When a complex of C replacing O and C replacing O in m-HfO$_{2}$ is calculated with DFT-r2SCAN (remark: C_O–C_O(+4) has rearranged away from the named sites; a level of C_O–C_O may be missing), the metastable transition level ε(5+/4+) measured from the VBM is 0.02 eV and the metastable transition level ε(4+/3+) measured from the VBM is 1.93 eV.